First-principles data

[GGA-PBEsol] SnPb8Si3 [P3m1]: energy of formation = 0.40 eV per atom